DFT results

PBEsol predicts that ZrO2 (space group P42/nmc) (+0.5% uniaxial strain along [001]) has an energy relative to the unstrained cell of 0.177 meV/atom and a uniaxial stress, positive in tension of 1.485 GPa.
CHGNet 0.3.0 (machine-learned potential) gives monoclinic Li2HfWO6 (space group No. 5) (+1.6% [001] uniaxial strain, lateral dimensions fixed) an energy relative to the unstrained cell of 0.779 meV/atom and a uniaxial stress, positive in tension of 1.154 GPa.